Simulation summary

We ran HSE06 ΔSCF on r2SCAN+rVV10 geometries on a Cl atom (bonded to 2 Hf of the surface) of the adsorbed product of the step ZrCl4 → ZrCl3* + Cl* on bare monoclinic HfO2(-111) (coverage 0.76 per nm²) (remark: not checked against measurements; the product may have lower forms) and found that its ΔBE(Cl 2p3/2) vs. Cl bonded to Zr in ZrCl4(g) is -2.62 eV. We ran HSE06 ΔSCF on r2SCAN+rVV10 geometries on a Cl atom (bonded to Mo, and to Ti of the surface; Cl-Mo 2.43 Å, Cl-surface Ti 2.65 Å) of intact adsorbed MoOCl4 on bare TiO2 anatase (101) surface (surface coverage 0.86 nm⁻²) (remark: not checked against measurements; partly dissociated, with a bond stretched by over 18%; at best metastable, as a reacted form is lower) and found that its ΔBE(Cl 2p3/2) vs. Cl bonded to Mo in MoOCl4(g) is -1.64 eV. When a Cl atom (in Cl3Zr; bonded to Zr, and to Ti of the surface; one of 3 alike) of the adsorbed product of the step ZrCl4 → ZrCl3* + Cl* on clean TiN(100) surface (surface coverage 0.86 nm⁻²) is calculated with r2SCAN ΔSCF on r2SCAN+rVV10 geometries (remark: not checked against measurements; the product may have lower forms), the BE(Cl 2p3/2) + Φ(adsorbate-free surface) − BE(Cl 2p3/2, Cl bonded to Zr in ZrCl4 gas) is -3.73 eV, the Cl 2p3/2 BE shift, initial-state part (adsorbate-free surface WF added, reference: Cl bonded to Zr in gas-phase ZrCl4) is -1.31 eV and the electronic relaxation part of the work-function-corrected chlorine 2p3/2 XPS shift vs. Cl attached to Zr in ZrCl4 vapour (Φ of the adsorbate-free surface added) is -2.42 eV. We ran r2SCAN ΔSCF on r2SCAN+rVV10 geometries on a Cl atom (in ClMoO2; bonded to Mo) of the adsorbed product of the step MoO2Cl2 → MoO2Cl* + Cl* on clean Co(0001) (surface coverage 1.19 nm⁻²) (remark: not checked against measurements; the product may have lower forms) and found that its BE(Cl 2p3/2) + Φ(adsorbate-free surface) − BE(Cl 2p3/2, Cl bonded to Mo in MoO2Cl2 gas) is -3.13 eV, its Cl 2p3/2 BE shift, initial-state part (adsorbate-free surface WF added, reference: Cl bonded to Mo in gas-phase MoO2Cl2) is -0.67 eV and its electronic relaxation part of the work-function-corrected chlorine 2p3/2 XPS shift vs. Cl attached to Mo in MoO2Cl2 vapour (Φ of the adsorbate-free surface added) is -2.46 eV. When a Cl atom (in ClMoO2; bonded to Mo) of reacted MoO2Cl2 (split into ClMoO2 (on Si) and Cl (on Si)) on Si(111)-2×2 with adatoms plus rest atoms, clean (surface coverage 0.65 nm⁻²) is calculated with r2SCAN ΔSCF on r2SCAN+rVV10 geometries (remark: not checked against measurements; the real surface's full reconstruction is left out; other products may be lower), the ΔBE(Cl 2p3/2) vs. Cl bonded to Mo in MoO2Cl2(g) is -3.09 eV, the initial-state contribution to the Cl 2p3/2 core-level shift relative to Cl bonded to Mo in gas-phase MoO2Cl2 is -1.01 eV and the Cl 2p3/2 core-level shift minus its initial-state part, relative to Cl bonded to Mo in gas-phase MoO2Cl2 is -2.08 eV. We ran HSE06 ΔSCF on r2SCAN+rVV10 geometries on a Cl atom (bonded to Hf; one of 4 alike) of intact adsorbed HfCl4 on (101) facet of SiO2 in the α-cristobalite phase capped with 4.9 OCH3 per nm² (surface coverage 0.61 nm⁻²) (remark: not checked against measurements) and found that its ΔBE(Cl 2p3/2) vs. Cl bonded to Hf in HfCl4(g) is -3.14 eV. We ran r2SCAN ΔSCF on r2SCAN+rVV10 geometries on a Cl atom (bonded to 2 In of the surface) of reacted SiHCl3 (split into Cl2HSi (on O) and Cl (on In)) on (111)-oriented bixbyite In2O3 with a bare surface (surface coverage 0.56 nm⁻²) (remark: not checked against measurements; other products may be lower) and found that its ΔBE(Cl 2p3/2) vs. Cl bonded to Si in SiHCl3(g) is -3.23 eV, its initial-state contribution to the Cl 2p3/2 core-level shift relative to Cl bonded to Si in gas-phase SiHCl3 is -1.29 eV and its Cl 2p3/2 core-level shift minus its initial-state part, relative to Cl bonded to Si in gas-phase SiHCl3 is -1.94 eV. We ran RPBE ΔSCF on r2SCAN+rVV10 geometries on a Cl atom (in Cl5Si2; bonded to Si, and to Cu of the surface; Cl-Si 2.09 Å, Cl-surface Cu 2.60 Å) of reacted Si2Cl6 (split into Cl5Si2 (on Cu) and Cl (on Cu)) on clean Cu(100) (surface coverage 0.99 nm⁻²) (remark: not checked against measurements; other products may be lower) and found that its BE(Cl 2p3/2) + Φ(adsorbate-free surface) − BE(Cl 2p3/2, Cl bonded to Si in Si2Cl6 gas) is -2.10 eV. We ran r2SCAN ΔSCF on r2SCAN+rVV10 geometries on a Cl atom (bonded to Al of the surface) of reacted NbCl5 (split into Cl4Nb (on Al and O) and Cl (on Al)) on clean α-Al2O3(0001) surface (surface coverage 0.73 nm⁻²) (remark: not checked against measurements; other products may be lower) and found that its Cl 2p3/2 chemical shift referenced to gas-phase NbCl5, mean of 5 Cl bonded to Nb is -2.86 eV, its initial-state contribution to the Cl 2p3/2 core-level shift relative to Cl bonded to Nb in gaseous NbCl5, a mean over 5 such atoms is -2.66 eV and its final-state (screening) contribution to the Cl 2p3/2 binding-energy shift relative to Cl bonded to Nb in gaseous NbCl5, averaged over 5 such atoms is -0.20 eV. When a Cl atom (bonded to Si, and to 3 Ta of the surface) of intact adsorbed SiMe3Cl on bare Ta(110) (coverage 0.81 per nm²) is calculated with PBEsol ΔSCF on r2SCAN+rVV10 geometries (remark: not checked against measurements; at best metastable, as a reacted form is lower), the core-level Cl 2p3/2 binding-energy shift (relative to Cl bonded to Si in gaseous SiMe3Cl, after adding the adsorbate-free surface's work function) is 0.44 eV.